First-principles data

[r²SCAN ΔSCF on r²SCAN+rVV10 geometries] α-cristobalite SiO₂(101) with 4.9 Q³ silanols/nm², C atom (bonded to 2 H, N and C; one of 6 alike) of intact adsorbed Al(NEt2)3, surface coverage 0.61 nm⁻² (remark: not checked against measurements; at best metastable, as a reacted form is lower): core-level C 1s binding-energy shift (relative to C bonded to 2 H, N and C in gaseous Al(NEt2)3) = -0.06 eV, initial-state part of the C 1s shift (relative to C bonded to 2 H, N and C in gaseous Al(NEt2)3) = 0.48 eV, final-state (screening) part of the C 1s shift (relative to C bonded to 2 H, N and C in gaseous Al(NEt2)3) = -0.54 eV
[r²SCAN ΔSCF on r²SCAN+rVV10 geometries] hydroxylated wz-ZnO(0001) (5.6 μ-OH nm⁻²), C atom (in C4H12InN2; bonded to 3 H and N; C-N 1.44 Å; one of 2 alike) of the adsorbed product of the step O-H* + In(NMe2)3 → O-In(NMe2)2* + HNMe2, surface coverage 0.92 nm⁻² (remark: not checked against measurements; the slab has an unscreened polarization field; the product may have lower forms): core-level C 1s binding-energy shift (relative to C bonded to 3 H and N in gaseous In(NMe2)3) = -2.53 eV, initial-state part of the C 1s shift (relative to C bonded to 3 H and N in gaseous In(NMe2)3) = -1.71 eV, final-state (screening) part of the C 1s shift (relative to C bonded to 3 H and N in gaseous In(NMe2)3) = -0.82 eV
[HSE06 ΔSCF on r²SCAN+rVV10 geometries] bare monoclinic HfO2(-111), C atom (bonded to 2 C and 2 Co) of intact adsorbed dicobalt hexacarbonyl tert-butylacetylene, coverage 0.76 per nm² (remark: not checked against measurements; at best metastable, as a reacted form is lower; less sure, as electrons probably drifted into a level that the hole pulls down): core-level C 1s binding-energy shift (relative to C bonded to 2 C and 2 Co in gaseous CCTBA) = -1.12 eV
[HSE06 ΔSCF on r²SCAN+rVV10 geometries] hydroxylated anatase TiO₂(001) surface (4.7 terminal OH/nm²), C atom (bonded to 3 H and C) of intact adsorbed Si(nPr)(OMe)3, surface coverage 0.78 nm⁻² (remark: not checked against measurements; the real surface's full reconstruction is left out): core-level C 1s binding-energy shift (relative to C bonded to 3 H and C in gaseous Si(nPr)(OMe)3) = -0.20 eV